First-principles data

polar orthorhombic Hf0.5Zr0.5O2 (space group 29) with a cation-site Sn fraction of 6.25%, -2% biaxial strain relative to the polar phase's (001) plane, lowest-energy orientation for this phase, one Hf15Zr15Sn2O64 SQS cell by r2SCAN+rVV10 => Q_Bader(Sn), mean 2.60 e, Q_Bader(Hf), mean 2.73 e, Q_Bader(Zr), mean 2.69 e, Q_Bader(O), mean -1.35 e